{"compound": "bare W(110)", "system": "C atom (in C8H22MoN4; bonded to 3 H and N; one of 5 alike) of reacted Mo(NMe2)4 (split into C8H22MoN4 (on W) and 2 × H (on W)), coverage 0.88 per nm²", "method": "r2SCAN ΔSCF on r2SCAN+rVV10 geometries", "remark": "its lab check passed, but had no case like this; other products may be lower", "C 1s core-level binding energy (CLBE, Fermi-level reference, aligned to one measured peak) [eV]": 285.14}